Simulation summary

- diffusion of P along a Σ9 (114)[1-10] symmetrical tilt grain boundary in body-centred cubic Mo: GGA-PBEsol (remark: the same calculation in r2SCAN missed its lab check) migration activation energy Em of interstitial(cy) P parallel to [1-10] 1.33 eV, migration activation energy Em of interstitial(cy) P parallel to [22-1] 3.14 eV